DFT results

formula, space group, system, theory, remark, result
In3GaAsSb3, Cm, -, mBJ, -, directionally averaged hole effective mass (harmonic mean) 0.075 m₀
GaAlO₃, #160, biaxially strained by -2% in the (0001) plane, PBEsol, -, directionally averaged hole effective mass (harmonic mean) 0.827 m₀; ΔE vs. the undeformed cell 13.70 meV/atom; mean in-plane stress σ∥ (positive = tensile) -11.35 GPa
PbVO₃, #99, "under biaxial strain of +2.25% in the (001) plane, other dimensions fixed", PBEsol, doubtful, directionally averaged hole effective mass (harmonic mean) 4.442 m₀
La₃Al₃N₂O₆, #8, [001] axis strained uniaxially by -2.4%, PBEsol, -, directionally averaged hole effective mass (harmonic mean) 3.226 m₀; ΔE vs. the undeformed cell 4.503 meV/atom; uniaxial stress σ (positive in tension) -3.876 GPa
cubic HfO₂, #225, P = 3 GPa, MS2, -, directionally averaged hole effective mass (harmonic mean) 0.702 m₀
ScN, #194, shear strain of +1.12% between the [0001] and [1-100] directions, vdW-DF-cx, -, directionally averaged hole effective mass (harmonic mean) 0.333 m₀; ΔE vs. the undeformed cell 0.673 meV/atom; shear stress τ 1.457 GPa
YGe₂SbTe₅, #156, -, GLLB-SC, -, directionally averaged hole effective mass (harmonic mean) 0.169 m₀
GeSi₃O₈, #115, P = 6 GPa, rev-vdW-DF2, doubtful, directionally averaged hole effective mass (harmonic mean) 1.714 m₀